According to PBEsol, TaSbRh₆ [P4/mmm, #123] (superlattice with 1/1 periodicity) has a volume of 14.6 Å³ per atom.
At the PET-OMat-S (machine-learned potential) level, YHf₂C₃ (yttrium hafnium carbide) [P3̄m1, #164] shows a volume of 13.6 Å³ per atom.
According to r2SCAN+rVV10, NbTaCo₃Ag intermetallic [R3m, #160] has a density of states within about 0.4 eV of the Fermi level of 1.334 states/eV per atom.
According to r2SCAN, TaWRh4Ni2 [Cm] (2 + 2 superlattice) has a density of 13.73 g/cm³, a mean distance to the nearest neighbour of 2.613 Å, a lattice constant a of 9.317 Å, a lattice constant b of 5.414 Å, a lattice constant c of 8.574 Å and a β of the conventional cell of 90.00 °.
At the r2SCAN level, NiGe₂ (nickel germanide) [Pnnm, #58] shows an energy of formation of -0.07 eV per atom.
At the PET-OMat-S (machine-learned potential) level, TiCr₂Te₂Se₂ [Cm, #8] (superlattice with 1/1 periodicity) shows a shear modulus (Hill average) of 31.49 GPa, a Young's modulus (Hill average) of 77.37 GPa, a highest zone-centre vibration of the computed cell of 226.8 cm⁻¹, a Poisson's ratio (Hill average) of 0.229, a longitudinal speed of sound in a polycrystal of 3.869 km/s and a transverse speed of sound in a polycrystal of 2.295 km/s.
At the PBEsol level, Li₂AgAuP₄ (lithium silver gold phosphide) [P1, #1] (superlattice with 2/2 periodicity) shows a volume of 17.1 Å³ per atom.
According to r2SCAN, AgAuSnO₂ (silver gold tin oxide) [C2/c, #15] has a density of 8.938 g/cm³, a mean distance to the nearest neighbour of 2.097 Å, a lattice constant a of 8.260 Å, a lattice constant b of 9.131 Å, a lattice constant c of 5.871 Å and a β of the conventional cell of 130.1 °.
According to GLLB-SC, Cd₂SeS [P3m1, #156] (superlattice with 2/2 periodicity) has a theoretical band gap of 1.64 eV.
At the r2SCAN level, MgCaRbCsSb₂ [Pmm2, #25] (superlattice with 1/1 periodicity) (remark: doubtful) shows a hole mass (harmonic mean over directions) of 0.857 m_e.
According to rSCAN, LiHg₂InS₄ (lithium mercury indium sulfide) [I4̄, #82] has a volume of 24.2 Å³ per atom.
At the HSE06 level, MoWCoNi intermetallic [P4/nmm, #129] (superlattice with 1/1 periodicity) shows a net moment of 0.25 μB per atom.